First-principles data

We ran r2SCAN+rVV10 on rescaled r2SCAN geometries on one O atom captured by the V monovacancy in cubic VC in Fm3̄m (remark: not checked against measurements; run without spin, though r2SCAN would give the crystal moments; the lone vacancy reconstructs, with host C displaced off the lattice sites) and found that its log10 of the vacancies per host atom needed to trap half of the O (100 °C) is -51.1, its log10 of the vacancies per host atom needed to trap half of the O (400 °C) is -28.0 and its log10 of the vacancies per host atom needed to trap half of the O (800 °C) is -17.3. When oxygen trapped by the silicon vacancy in orthorhombic NiSi in Pnma is calculated with r2SCAN+rVV10 on rescaled r2SCAN geometries (remark: not checked against measurements), the log10 of the vacancies per host atom needed to trap half of the O (100 °C) is -15.7, the log10 of the vacancies per host atom needed to trap half of the O (400 °C) is -8.8 and the log10 of the vacancies per host atom needed to trap half of the O (800 °C) is -5.5.